Computed values

formula  space group  method  lattice constant a [Å]  c lattice constant [Å]  density [g/cm³]  average nearest-neighbor distance [Å]
intermetallic TaNi6Sn  P4/mmm  r²SCAN  3.665  7.313  11.02  2.555